Calculated properties

crystal  symmetry  functional  result
monoclinic Sn2Zn2Ag7  Cm, #8  r²SCAN  (ρλ)_max (worst transport axis) 18.4 ×10⁻¹⁶ Ω m²
tetragonal ZnPt3Hf2  P4mm, #99  r²SCAN  (ρλ)_max (worst transport axis) 36.0 ×10⁻¹⁶ Ω m²
ZrTi2Ga2  P4/mbm  r²SCAN  (ρλ)_max (worst transport axis) 37.2 ×10⁻¹⁶ Ω m²
Mo2C  R-3m  r²SCAN  (ρλ)_max (worst transport axis) 11.0 ×10⁻¹⁶ Ω m²
orthorhombic Pu2Cs2F7  Cmmm, #65  r2SCAN+U  (ρλ)_max (worst transport axis) 281 ×10⁻¹⁶ Ω m²; spin polarization of the current 68 %
orthorhombic Al3CuMn2  Cmmm, #65  r²SCAN  (ρλ)_max (worst transport axis) 41.8 ×10⁻¹⁶ Ω m²
orthorhombic PdHf2Si2  Immm, #71  r²SCAN  (ρλ)_max (worst transport axis) 17.1 ×10⁻¹⁶ Ω m²
monoclinic Ga2CuCa2  C2/m, #12  r²SCAN  (ρλ)_max (worst transport axis) 40.9 ×10⁻¹⁶ Ω m²
tetragonal ZnZr2Sc  P4mm, #99  r²SCAN  (ρλ)_max (worst transport axis) 38.3 ×10⁻¹⁶ Ω m²; spin polarization of the current 18 %
tetragonal ZnCuMg6  I4/mmm, #139  r²SCAN  (ρλ)_max (worst transport axis) 10.0 ×10⁻¹⁶ Ω m²
rhombohedral Ir3La8  R-3, #148  r²SCAN  (ρλ)_max (worst transport axis) 32.8 ×10⁻¹⁶ Ω m²
Ba2PtAuZn  P21/m  r²SCAN  (ρλ)_max (worst transport axis) 44.2 ×10⁻¹⁶ Ω m²
tetragonal Au2ZnGeTe4  I-42m, #121  r2SCAN+rVV10  (ρλ)_max (worst transport axis) 147 ×10⁻¹⁶ Ω m²
trigonal IrAlFeO6  P-31c, #163  r2SCAN+U  (ρλ)_max (worst transport axis) 409 ×10⁻¹⁶ Ω m²; spin polarization of the current 58 %
orthorhombic GaPd2Sr2  Immm, #71  r²SCAN  (ρλ)_max (worst transport axis) 66.7 ×10⁻¹⁶ Ω m²
hexagonal SnAgLu  P-62m, #189  r²SCAN  (ρλ)_max (worst transport axis) 97.6 ×10⁻¹⁶ Ω m²
monoclinic Hf4PSe5  C2/m, #12  r²SCAN  (ρλ)_max (worst transport axis) 110 ×10⁻¹⁶ Ω m²
rhombohedral HfMgAs2  R-3m, #166  r²SCAN  (ρλ)_max (worst transport axis) 60.6 ×10⁻¹⁶ Ω m²
orthorhombic Zn3Sc  Pnma, #62  r²SCAN  (ρλ)_max (worst transport axis) 27.5 ×10⁻¹⁶ Ω m²
Sc3Cu4Ge4  Immm  r²SCAN  (ρλ)_max (worst transport axis) 50.3 ×10⁻¹⁶ Ω m²
tetragonal La5CTe4  I4, #79  r2SCAN+rVV10  (ρλ)_max (worst transport axis) 25.0 ×10⁻¹⁶ Ω m²
orthorhombic Pd5Y3  Cmcm, #63  r²SCAN  (ρλ)_max (worst transport axis) 28.1 ×10⁻¹⁶ Ω m²
tetragonal ZnIr2TiLa  I-4m2, #119  r²SCAN  (ρλ)_max (worst transport axis) 21.3 ×10⁻¹⁶ Ω m²
orthorhombic NiDyGe3  Cmmm, #65  r²SCAN  (ρλ)_max (worst transport axis) 52.0 ×10⁻¹⁶ Ω m²
orthorhombic Pt2Rh2Y5  Cmce, #64  r²SCAN  (ρλ)_max (worst transport axis) 32.8 ×10⁻¹⁶ Ω m²
rhombohedral U2SeS  R-3m, #166  r²SCAN  (ρλ)_max (worst transport axis) 71.5 ×10⁻¹⁶ Ω m²
rhombohedral Pd3Ca4  R-3m, #166  r²SCAN  (ρλ)_max (worst transport axis) 23.8 ×10⁻¹⁶ Ω m²
orthorhombic Am2CuKS4  Cmcm, #63  r²SCAN  (ρλ)_max (worst transport axis) 92.7 ×10⁻¹⁶ Ω m²; spin polarization of the current 100 %
tetragonal Mg3Sc2Ca  P4/mmm, #123  r²SCAN  (ρλ)_max (worst transport axis) 20.9 ×10⁻¹⁶ Ω m²
Nb5VW4  P4/mmm  r²SCAN  (ρλ)_max (worst transport axis) 15.2 ×10⁻¹⁶ Ω m²
Ba2Pt2Ag  Immm  r²SCAN  (ρλ)_max (worst transport axis) 57.5 ×10⁻¹⁶ Ω m²
orthorhombic Ni3Co7  Amm2, #38  r²SCAN  (ρλ)_max (worst transport axis) 9.05 ×10⁻¹⁶ Ω m²; spin polarization of the current 62 %